r2SCAN (VASP, relaxed) gives P for Si in plane 1 (site 3, with 2 Ti, 2 Ge and 2 Si as neighbours) at a contact of amorphous Ti0.33(Si,Ge)0.67 on Si0.5Ge0.5, sample 4 a segregation energy from the bulk of -0.521 eV, a shift of the electron barrier of -0.0449 eV and a volume added by the dopant of -2.30 Å³.

HSE06 + spin-orbit coupling gives B for Si in plane 5 (site 8, with 4 Si as neighbours) at a contact of amorphous Ti0.50Si0.50 on Si, wide sample 1 a segregation energy from the bulk of -0.922 eV and a shift of the electron barrier of 0.491 eV.